Calculated properties

Compound, Space group, Method, Result
AgI3, C2, r2SCAN+rVV10, calculated E_P at the smallest direct gap 0.47 eV
orthorhombic HInS2, Pmn21, r²SCAN, static dielectric constant 10.3